DFT results

Compound, Case, Theory, Remark, "Energy of molecular adsorption, with negative values meaning bound [eV]"
amorphous InGaZnO4 with 6.9 OH/nm², "MoO2Cl2 adsorbed on a full inhibitor layer of aniline (bound by aniline + OH* → C6H6N* + H2O; 4.3 per nm²), 1.16 nm² surface unit cell", HSE06-D3(BJ)//r²SCAN+rVV10, not checked against measurements; one patch of a glass that a learned potential made; the slab has a lower form, -0.73